Simulation summary

Crystal  Symmetry  Method  Remark  Bulk modulus B [GPa]
VNi7  Fm-3m  r²SCAN  doubtful  217